Electrons in the conduction band of tetragonal Ga3Ag3SiSe8 [P-4, no. 81] was studied in r2SCAN + SOC, where its Seebeck coefficient S at T = 600 K and doping concentration 1e+18 cm⁻³ equals -356 uV/K, its Seebeck coefficient S at T = 600 K and doping concentration 1e+19 cm⁻³ equals -173 uV/K and its Seebeck coefficient S at T = 600 K and doping concentration 1e+20 cm⁻³ equals -55 uV/K.
Electrons in SiAsTe3 [R-3] was studied in r2SCAN + SOC (remark: The undoped crystal's own electrons and holes change the coefficient by 10 μV/K or more up to 10¹⁹ per cm³ at 900 K, and the second set's often at heavier doping and lower temperature too. Those values hang on the gap, and on giving electrons and holes the same relaxation time. r2SCAN usually makes a gap too narrow. HSE06 gives these bands a gap of 0.89 eV), where its Seebeck coefficient S at T = 600 K and doping concentration 1e+18 cm⁻³ equals -529 uV/K, its Seebeck coefficient S at T = 600 K and doping concentration 1e+19 cm⁻³ equals -345 uV/K, its Seebeck coefficient S at T = 600 K and doping concentration 1e+20 cm⁻³ equals -186 uV/K and its Seebeck coefficient S at T = 600 K and doping concentration 1e+21 cm⁻³ equals -67 uV/K.
Hole-type charge carriers in monoclinic La3Si2O8Cl [C2/c, no. 15] was studied in r2SCAN + SOC (remark: The holes are so heavy that they may hop rather than move in bands, which the calculation assumes), where its Seebeck coefficient S at T = 600 K and doping concentration 1e+18 cm⁻³ equals 788 uV/K, its Seebeck coefficient S at T = 600 K and doping concentration 1e+19 cm⁻³ equals 589 uV/K, its Seebeck coefficient S at T = 600 K and doping concentration 1e+20 cm⁻³ equals 391 uV/K and its Seebeck coefficient S at T = 600 K and doping concentration 1e+21 cm⁻³ equals 193 uV/K.
Within r2SCAN + SOC, hole-type charge carriers in orthorhombic TlH2PO3 [Pna21, no. 33] is found to have a Seebeck coefficient S at T = 600 K and doping concentration 1e+18 cm⁻³ of 727 uV/K, a Seebeck coefficient S at T = 600 K and doping concentration 1e+19 cm⁻³ of 529 uV/K, a Seebeck coefficient S at T = 600 K and doping concentration 1e+20 cm⁻³ of 330 uV/K and a Seebeck coefficient S at T = 600 K and doping concentration 1e+21 cm⁻³ of 134 uV/K.
Electrons in CdCN3H6I3 [Cc] was studied in r2SCAN + SOC, where its Seebeck coefficient S at T = 600 K and doping concentration 1e+18 cm⁻³ equals -487 uV/K, its Seebeck coefficient S at T = 600 K and doping concentration 1e+19 cm⁻³ equals -292 uV/K, its Seebeck coefficient S at T = 600 K and doping concentration 1e+20 cm⁻³ equals -131 uV/K and its Seebeck coefficient S at T = 600 K and doping concentration 1e+21 cm⁻³ equals -64 uV/K.
Electrons in the conduction band of marcasite-type RuP2 [Pnnm, no. 58] was studied in r2SCAN + SOC (remark: The undoped crystal's own electrons and holes change the coefficient by 10 μV/K or more up to 10¹⁸ per cm³ at 600 K and up to 10¹⁹ at 900 K, and the second set's often at heavier doping and lower temperature too. Those values, of which some even have their sign reversed, hang on the gap, and on giving electrons and holes the same relaxation time. r2SCAN usually makes a gap too narrow. HSE06 gives these bands a gap of 1.05 eV), where its Seebeck coefficient S at T = 600 K and doping concentration 1e+18 cm⁻³ equals -474 uV/K, its Seebeck coefficient S at T = 600 K and doping concentration 1e+19 cm⁻³ equals -420 uV/K, its Seebeck coefficient S at T = 600 K and doping concentration 1e+20 cm⁻³ equals -230 uV/K and its Seebeck coefficient S at T = 600 K and doping concentration 1e+21 cm⁻³ equals -83 uV/K.
Within r2SCAN + SOC, electrons in the conduction band of tetragonal HgCuAgSiSe4 [I-4, no. 82] (remark: The undoped crystal's own electrons and holes change the coefficient by 10 μV/K or more up to 10¹⁸ per cm³ at 600 K and up to 10¹⁹ at 900 K, and the second set's often at heavier doping and lower temperature too. Those values hang on the gap, and on giving electrons and holes the same relaxation time. r2SCAN usually makes a gap too narrow. HSE06 gives these bands a gap of 0.80 eV) is found to have a Seebeck coefficient S at T = 600 K and doping concentration 1e+18 cm⁻³ of -121 uV/K, a Seebeck coefficient S at T = 600 K and doping concentration 1e+19 cm⁻³ of -114 uV/K and a Seebeck coefficient S at T = 600 K and doping concentration 1e+20 cm⁻³ of -94 uV/K.
Within r2SCAN + SOC, hole-type charge carriers in orthorhombic Ca2CdAs2 (calcium cadmium arsenide) [Cmc21, no. 36] is found to have a Seebeck coefficient S at T = 600 K and doping concentration 1e+18 cm⁻³ of 550 uV/K, a Seebeck coefficient S at T = 600 K and doping concentration 1e+19 cm⁻³ of 356 uV/K, a Seebeck coefficient S at T = 600 K and doping concentration 1e+20 cm⁻³ of 184 uV/K and a Seebeck coefficient S at T = 600 K and doping concentration 1e+21 cm⁻³ of 81 uV/K.
Within HSE06 + SOC, electrons in the conduction band of orthorhombic N2H9InP2O8 [Fdd2, no. 43] is found to have a Seebeck coefficient S at T = 600 K and doping concentration 1e+18 cm⁻³ of -483 uV/K, a Seebeck coefficient S at T = 600 K and doping concentration 1e+19 cm⁻³ of -288 uV/K and a Seebeck coefficient S at T = 600 K and doping concentration 1e+20 cm⁻³ of -117 uV/K.
Electrons in the conduction band of AlB2-type HfB2 was studied in HSE06 + SOC, where its Seebeck coefficient S at T = 600 K and doping concentration 1e+18 cm⁻³ equals -20 uV/K, its Seebeck coefficient S at T = 600 K and doping concentration 1e+19 cm⁻³ equals -20 uV/K, its Seebeck coefficient S at T = 600 K and doping concentration 1e+20 cm⁻³ equals -19 uV/K and its Seebeck coefficient S at T = 600 K and doping concentration 1e+21 cm⁻³ equals -16 uV/K.
Within r2SCAN + SOC, electrons in the conduction band of triclinic Cs2LiNbS4 (cesium lithium niobium sulfide) [P-1, no. 2] is found to have a Seebeck coefficient S at T = 600 K and doping concentration 1e+18 cm⁻³ of -715 uV/K, a Seebeck coefficient S at T = 600 K and doping concentration 1e+19 cm⁻³ of -517 uV/K, a Seebeck coefficient S at T = 600 K and doping concentration 1e+20 cm⁻³ of -321 uV/K and a Seebeck coefficient S at T = 600 K and doping concentration 1e+21 cm⁻³ of -139 uV/K.
Within HSE06 + SOC, holes in Sr3ZnPtO6 [R-3c] is found to have a Seebeck coefficient S at T = 600 K and doping concentration 1e+18 cm⁻³ of 765 uV/K, a Seebeck coefficient S at T = 600 K and doping concentration 1e+19 cm⁻³ of 566 uV/K, a Seebeck coefficient S at T = 600 K and doping concentration 1e+20 cm⁻³ of 368 uV/K and a Seebeck coefficient S at T = 600 K and doping concentration 1e+21 cm⁻³ of 164 uV/K.
Within r2SCAN + SOC, electrons in Y(SeO3)F [P21/m] is found to have a Seebeck coefficient S at T = 600 K and doping concentration 1e+18 cm⁻³ of -682 uV/K, a Seebeck coefficient S at T = 600 K and doping concentration 1e+19 cm⁻³ of -484 uV/K, a Seebeck coefficient S at T = 600 K and doping concentration 1e+20 cm⁻³ of -289 uV/K and a Seebeck coefficient S at T = 600 K and doping concentration 1e+21 cm⁻³ of -118 uV/K.
Electrons in the conduction band of trigonal MgCa2BaSi2O8 [P-3m1, no. 164] was studied in HSE06 + SOC, where its Seebeck coefficient S at T = 600 K and doping concentration 1e+18 cm⁻³ equals -476 uV/K, its Seebeck coefficient S at T = 600 K and doping concentration 1e+19 cm⁻³ equals -281 uV/K and its Seebeck coefficient S at T = 600 K and doping concentration 1e+20 cm⁻³ equals -117 uV/K.
Within HSE06 + SOC, holes in ZnPdF6 [R-3] is found to have a Seebeck coefficient S at T = 600 K and doping concentration 1e+18 cm⁻³ of 818 uV/K, a Seebeck coefficient S at T = 600 K and doping concentration 1e+19 cm⁻³ of 620 uV/K, a Seebeck coefficient S at T = 600 K and doping concentration 1e+20 cm⁻³ of 422 uV/K and a Seebeck coefficient S at T = 600 K and doping concentration 1e+21 cm⁻³ of 225 uV/K.
Within HSE06 + SOC, electrons in the conduction band of olivine YNaGeO4 is found to have a Seebeck coefficient S at T = 600 K and doping concentration 1e+18 cm⁻³ of -481 uV/K, a Seebeck coefficient S at T = 600 K and doping concentration 1e+19 cm⁻³ of -286 uV/K and a Seebeck coefficient S at T = 600 K and doping concentration 1e+20 cm⁻³ of -116 uV/K.
Hole-type charge carriers in orthorhombic CsIOF4 [Pnma, no. 62] was studied in r2SCAN + SOC (remark: The holes are so heavy that they may hop rather than move in bands, which the calculation assumes), where its Seebeck coefficient S at T = 600 K and doping concentration 1e+18 cm⁻³ equals 856 uV/K, its Seebeck coefficient S at T = 600 K and doping concentration 1e+19 cm⁻³ equals 658 uV/K, its Seebeck coefficient S at T = 600 K and doping concentration 1e+20 cm⁻³ equals 460 uV/K and its Seebeck coefficient S at T = 600 K and doping concentration 1e+21 cm⁻³ equals 262 uV/K.
Within r2SCAN + SOC, hole-type charge carriers in monoclinic Zn2Al2S5 (zinc aluminum sulfide) [P21, no. 4] is found to have a Seebeck coefficient S at T = 600 K and doping concentration 1e+18 cm⁻³ of 706 uV/K, a Seebeck coefficient S at T = 600 K and doping concentration 1e+19 cm⁻³ of 508 uV/K, a Seebeck coefficient S at T = 600 K and doping concentration 1e+20 cm⁻³ of 313 uV/K and a Seebeck coefficient S at T = 600 K and doping concentration 1e+21 cm⁻³ of 142 uV/K.
Holes in Ba3SrO4 [Pm-3m] was studied in HSE06 + SOC, where its Seebeck coefficient S at T = 600 K and doping concentration 1e+18 cm⁻³ equals 746 uV/K, its Seebeck coefficient S at T = 600 K and doping concentration 1e+19 cm⁻³ equals 548 uV/K, its Seebeck coefficient S at T = 600 K and doping concentration 1e+20 cm⁻³ equals 354 uV/K and its Seebeck coefficient S at T = 600 K and doping concentration 1e+21 cm⁻³ equals 177 uV/K.
Electrons in the conduction band of monoclinic SrPt4P6 (strontium platinum phosphide) [C2/c, no. 15] was studied in r2SCAN + SOC (remark: The undoped crystal's own electrons and holes change the coefficient by 10 μV/K or more up to 10¹⁸ per cm³ at 600 K and up to 10¹⁹ at 900 K, and the second set's often at heavier doping and lower temperature too. Those values hang on the gap, and on giving electrons and holes the same relaxation time. r2SCAN usually makes a gap too narrow. HSE06 gives these bands a gap of 0.84 eV), where its Seebeck coefficient S at T = 600 K and doping concentration 1e+18 cm⁻³ equals -460 uV/K, its Seebeck coefficient S at T = 600 K and doping concentration 1e+19 cm⁻³ equals -325 uV/K, its Seebeck coefficient S at T = 600 K and doping concentration 1e+20 cm⁻³ equals -151 uV/K and its Seebeck coefficient S at T = 600 K and doping concentration 1e+21 cm⁻³ equals -53 uV/K.
Electrons in Ge5Si11 [P1] was studied in HSE06 + SOC, where its Seebeck coefficient S at T = 600 K and doping concentration 1e+18 cm⁻³ equals -586 uV/K, its Seebeck coefficient S at T = 600 K and doping concentration 1e+19 cm⁻³ equals -388 uV/K, its Seebeck coefficient S at T = 600 K and doping concentration 1e+20 cm⁻³ equals -199 uV/K and its Seebeck coefficient S at T = 600 K and doping concentration 1e+21 cm⁻³ equals -67 uV/K.
Within r2SCAN + SOC, electrons in the conduction band of orthorhombic YO4N [Pcca, no. 54] (remark: The electrons are so heavy that they may hop rather than move in bands, which the calculation assumes) is found to have a Seebeck coefficient S at T = 600 K and doping concentration 1e+18 cm⁻³ of -829 uV/K, a Seebeck coefficient S at T = 600 K and doping concentration 1e+19 cm⁻³ of -631 uV/K, a Seebeck coefficient S at T = 600 K and doping concentration 1e+20 cm⁻³ of -432 uV/K and a Seebeck coefficient S at T = 600 K and doping concentration 1e+21 cm⁻³ of -232 uV/K.
Electrons in the conduction band of orthorhombic Ga3In2As3S3 [Pmm2, no. 25] was studied in HSE06 + SOC, where its Seebeck coefficient S at T = 600 K and doping concentration 1e+18 cm⁻³ equals -333 uV/K, its Seebeck coefficient S at T = 600 K and doping concentration 1e+19 cm⁻³ equals -155 uV/K and its Seebeck coefficient S at T = 600 K and doping concentration 1e+20 cm⁻³ equals -65 uV/K.
Hole-type charge carriers in tetragonal CaLa2Te4 (calcium lanthanum telluride) [I-42d, no. 122] was studied in HSE06 + SOC, where its Seebeck coefficient S at T = 600 K and doping concentration 1e+18 cm⁻³ equals 565 uV/K, its Seebeck coefficient S at T = 600 K and doping concentration 1e+19 cm⁻³ equals 369 uV/K, its Seebeck coefficient S at T = 600 K and doping concentration 1e+20 cm⁻³ equals 192 uV/K and its Seebeck coefficient S at T = 600 K and doping concentration 1e+21 cm⁻³ equals 75 uV/K.
Hole-type charge carriers in tetragonal RhSbO4 [I41md, no. 109] was studied in r2SCAN + SOC (remark: The undoped crystal's own electrons and holes change the coefficient by 10 μV/K or more up to 10¹⁸ per cm³ at 600 K and up to 10²⁰ at 900 K, and the second set's often at heavier doping and lower temperature too. Those values, of which some even have their sign reversed, hang on the gap, and on giving electrons and holes the same relaxation time. r2SCAN usually makes a gap too narrow. HSE06 gives these bands a gap of 1.98 eV), where its Seebeck coefficient S at T = 600 K and doping concentration 1e+18 cm⁻³ equals 476 uV/K, its Seebeck coefficient S at T = 600 K and doping concentration 1e+19 cm⁻³ equals 602 uV/K, its Seebeck coefficient S at T = 600 K and doping concentration 1e+20 cm⁻³ equals 409 uV/K and its Seebeck coefficient S at T = 600 K and doping concentration 1e+21 cm⁻³ equals 214 uV/K.
Within HSE06 + SOC, electrons in LiBaGe2 [Pnma] is found to have a Seebeck coefficient S at T = 600 K and doping concentration 1e+18 cm⁻³ of 1 uV/K, a Seebeck coefficient S at T = 600 K and doping concentration 1e+19 cm⁻³ of 1 uV/K, a Seebeck coefficient S at T = 600 K and doping concentration 1e+20 cm⁻³ of 2 uV/K and a Seebeck coefficient S at T = 600 K and doping concentration 1e+21 cm⁻³ of 6 uV/K.
Electrons in the conduction band of orthorhombic Ba2ZnF6 (barium zinc fluoride) [Cmce, no. 64] was studied in r2SCAN + SOC, where its Seebeck coefficient S at T = 600 K and doping concentration 1e+18 cm⁻³ equals -522 uV/K, its Seebeck coefficient S at T = 600 K and doping concentration 1e+19 cm⁻³ equals -326 uV/K, its Seebeck coefficient S at T = 600 K and doping concentration 1e+20 cm⁻³ equals -147 uV/K and its Seebeck coefficient S at T = 600 K and doping concentration 1e+21 cm⁻³ equals -40 uV/K.
Electrons in MgGeSe2 [P-3m1] was studied in HSE06 + SOC, where its Seebeck coefficient S at T = 600 K and doping concentration 1e+18 cm⁻³ equals -438 uV/K, its Seebeck coefficient S at T = 600 K and doping concentration 1e+19 cm⁻³ equals -264 uV/K, its Seebeck coefficient S at T = 600 K and doping concentration 1e+20 cm⁻³ equals -172 uV/K and its Seebeck coefficient S at T = 600 K and doping concentration 1e+21 cm⁻³ equals -89 uV/K.
Hole-type charge carriers in I-WCu2S4 [I-42m, no. 121] was studied in HSE06 + SOC, where its Seebeck coefficient S at T = 600 K and doping concentration 1e+18 cm⁻³ equals 691 uV/K, its Seebeck coefficient S at T = 600 K and doping concentration 1e+19 cm⁻³ equals 494 uV/K, its Seebeck coefficient S at T = 600 K and doping concentration 1e+20 cm⁻³ equals 301 uV/K and its Seebeck coefficient S at T = 600 K and doping concentration 1e+21 cm⁻³ equals 136 uV/K.
Within r2SCAN + SOC, electrons in the conduction band of tetragonal Zn4TeSe2S [I-42m, no. 121] is found to have a Seebeck coefficient S at T = 600 K and doping concentration 1e+18 cm⁻³ of -333 uV/K, a Seebeck coefficient S at T = 600 K and doping concentration 1e+19 cm⁻³ of -153 uV/K and a Seebeck coefficient S at T = 600 K and doping concentration 1e+20 cm⁻³ of -47 uV/K.
Within r2SCAN + SOC, electrons in the conduction band of double perovskite WMgSr2O6 [I4/m, no. 87] is found to have a Seebeck coefficient S at T = 600 K and doping concentration 1e+18 cm⁻³ of -771 uV/K, a Seebeck coefficient S at T = 600 K and doping concentration 1e+19 cm⁻³ of -573 uV/K, a Seebeck coefficient S at T = 600 K and doping concentration 1e+20 cm⁻³ of -376 uV/K and a Seebeck coefficient S at T = 600 K and doping concentration 1e+21 cm⁻³ of -184 uV/K.
Within r2SCAN + SOC, electrons in ScGaS3 [Pnma] is found to have a Seebeck coefficient S at T = 600 K and doping concentration 1e+18 cm⁻³ of -716 uV/K, a Seebeck coefficient S at T = 600 K and doping concentration 1e+19 cm⁻³ of -518 uV/K, a Seebeck coefficient S at T = 600 K and doping concentration 1e+20 cm⁻³ of -322 uV/K and a Seebeck coefficient S at T = 600 K and doping concentration 1e+21 cm⁻³ of -138 uV/K.